First-principles data

| Crystal | Space group | System | Theory | Static dielectric constant ε0 |
|---|---|---|---|---|
| CsMg4PAs2 | P4/mmm, tetragonal | at 1.5 GPa | DFT (r2SCAN) | 11.3 |
| LaHfNbO6 | P-31c, trigonal | +0.5% biaxial strain in the (0001) plane | DFT (r2SCAN) | 30.1 |